First-principles data

[DFT-r2SCAN] platinum diffusion along the CSL heterointerface of Cu(111) and N-terminated TaN(0001) in the WC structure, matched at 4:3 surface cells, rotated by 30°, TaN strained by -0.6% and -0.6% (remark: this method missed its lab check; an idealized interface): migration barrier of the Pt_Cu–V_Cu complex in the [-101] direction = 1.61 eV, migration barrier of the Pt_Cu–V_Cu complex in the [1-21] direction = 1.61 eV